Computed values

amorphous HfO2 with 6.7 OH groups/nm², surface Hf atom (bonded to 6 O, and to N of the adsorbate; 3.2 Å below the adsorbate-free surface's top heavy atom) beside intact adsorbed SiH3(NEt2), coverage 0.84 per nm²; r²SCAN ΔSCF on r²SCAN+rVV10 geometries (remark: its lab check passed, but had no case like this; one small patch, and a learned potential made the glass; its calibration, in a metal, may not carry over; less sure for a transition metal in a compound); core-level Hf 4f7/2 binding energy (from the vacuum level of the adsorbate-free surface, calibrated to one measured line) 20.84 eV